Compound & Case & Theory & Remark & Result \\
\hline
OH/H-terminated Si(100)-(2×1) (one of each per dimer, all OH on the same side of the dimer row) & reaction O-H* + MgCp2 → O-Mg(C5H5)* + CpH (first ligand exchange), 1.18 nm² cell & HSE06-D3(BJ)//r2SCAN+rVV10 & r2SCAN+rVV10 missed its lab check on barriers; a higher saddle may lie on the way & E_act (adsorbed reactants → TS) 0.32 eV; saddle-point energy relative to the reactant asymptote -0.50 eV; E_a,rev (from adsorbed products) 0.47 eV; overall barrier E_b (biggest climb from any state to a downstream state, up to and including desorption) 0.32 eV \\
amorphous SiO2 with 4.1 OH per nm² & etch step (*O)2SiF(OH) + HF(g) + HF(g) → (*O)2SiF2 + HF(g) + H2O(g) (HF replacing OH, with a second HF as the proton's relay), at a site where one Si atom starts bonded to F at 1.59, O at 1.59, O at 1.61, O at 1.63 Å, 1.45 nm² cell & rev-vdW-DF2//r2SCAN+rVV10 & r2SCAN+rVV10 missed its lab check on barriers; one patch of a glass that a learned potential made; one site of one small amorphous model; the reference surface relaxed to a lower form; the surface is metastable, as it has a lower form & E(TS) − E(adsorbed state) 0.62 eV; saddle-point energy relative to the separated reactants -0.39 eV; E_a,rev (from the adsorbed products) 0.67 eV; largest cumulative energy rise from any state to a later one on the reaction and desorption pathway 0.89 eV \\